Calculated properties

[SevenNet-0 (machine-learned potential)] RbAlS2 in Ama2, No. 40: bulk modulus = 15 GPa